{"compound": "Ba3Bi2Se6", "space_group": "R-3m", "method": "mTASK", "reciprocal of the direction-averaged inverse hole effective mass [m₀]": 0.609}
{"compound": "monoclinic Pt2 S3 Se3 Zr1", "space_group": "Cm", "method": "r2SCAN+D3(BJ)", "minimum optical phonon frequency ω_min at the Γ point (imaginary modes negative) [cm⁻¹]": 26.70}
{"compound": "KPbF3", "space_group": "Pmmn", "method": "LDA", "volume [Å³ per atom]": 18}
{"compound": "TaVMo2", "space_group": "Cmmm", "method": "PBEsol", "remark": "without LO-TO splitting", "highest phonon wavenumber at q = 0 (without LO–TO splitting) [cm⁻¹]": 273}
{"compound": "monoclinic Y2O3", "space_group": "C2/m", "system": "+2.25% shear strain between [100] and [010]", "method": "SOGGA", "E(ε) − E(0) [meV atom⁻¹]": 2.059, "shearing stress (τ) [GPa]": 2.186}
{"compound": "tetragonal As1 Cs2 Mg2 Sb1", "space_group": "P4mm", "method": "PET-MAD-S 1.6 (machine-learned potential)", "minimum optical phonon frequency ω_min at the Γ point (imaginary modes negative) [cm⁻¹]": 54.13}
{"compound": "orthorhombic Cs1 Hg1 Li1 Te2", "space_group": "Cmme", "method": "rev-vdW-DF2", "remark": "doubtful", "conduction-band effective mass [m₀]": 0.32}
{"compound": "tetragonal europium disilicide", "space_group": "I4/mmm", "method": "HSE12s", "magnetization M [μB per atom]": 2.3}
{"compound": "Fe2Co3Mn", "space_group": "P4mm", "method": "r2SCAN+rVV10", "magnetization M [μB per atom]": 2.4}
{"compound": "tetragonal Cr1 Ta4", "space_group": "I4/m", "method": "PBEsol", "length of lattice vector a [Å]": 7.214, "lattice parameter c [Å]": 3.156, "theoretical density [g/cm^3]": 15.69, "mean nearest-neighbour (NN) spacing [Å]": 2.682}
{"compound": "orthorhombic ordered Ge0.5Si2.5C", "space_group": "Amm2", "system": "at 3 GPa", "method": "HSE06", "calculated E_gap [eV]": 0.0}
{"compound": "tetragonal magnesium oxide", "space_group": "P4_2/mnm", "system": "-1.5% uniaxial strain along [110], other dimensions held", "method": "rigid-ion Morse (force field)", "E(ε) − E(0) [meV atom⁻¹]": 1.318, "uniaxial stress (+ tensile, − compressive) [GPa]": -2.236}